First-principles data

We ran r2SCAN (CP2K, on a learned potential's structure, mesh ang: 28, transmission mesh ang: 130) on a Σ = 9 (114) CSL boundary in molybdenum (second configuration) doped interstitially with S at site 3 and found that its specific resistance is 1.196 fΩ m².
When an elementary S diffusion step along Si(2+)-O-Si(3+) at the boundary between (110)-oriented silicon and SiO₂ (model C, across site 28, bridge angle 144°) is calculated with HSE06 hybrid DFT, the formation energy relative to the atom in crystalline Si is 0.32 eV, the energy change in the hop is 0.470 eV and the migration barrier is 1.17 eV.
We ran r2SCAN meta-GGA on a (11-21) grain boundary in Ru with C in hole 1 and found that its segregation energy per defect is -0.621 eV, its boundary energy is 0.545 J/m², its excess volume is 0.347 Å and its specific resistance is 0.659 fΩ m².
We ran a tunnelling model on HSE06 with spin–orbit coupling on substitutional B on Ge site 3 of plane 2, with 1 Ge and 3 Si nearest neighbors, in sample 1 of an amorphous Ti₀.₃₃(Si,Ge)0.67 contact to Si₀.₅Ge₀.₅ and found that its log10 of the contact resistivity in Ω cm² is -9.38.